Within PBEsol on HSE06 geometries, an O vacancy (charge +2; 5.1 Å into the amorphous Al2O3 from the interface; nearest its centre are O at 2.2 Å, Al at 2.2 Å and Al at 2.2 Å) in a stack of amorphous Al2O3 on amorphous InGaZnO4 (remark: atoms' shifts narrowly missed their lab check; one small model of the interface; includes a wider rearrangement of the stack) is found to have a change in initial-state Al 2p binding energy caused by the defect at one atom 3.4 Å from its centre of 0.48 eV, a defect-induced initial-state Al 2p binding-energy shift for one atom 3.8 Å from the defect center (lower-valued of 2 site types at that distance) of 0.45 eV and a defect-induced Al 2p core-level binding energy shift (initial-state approximation, single atom at 3.8 Å from the defect centre, higher-valued of 2 groups there) of 0.75 eV.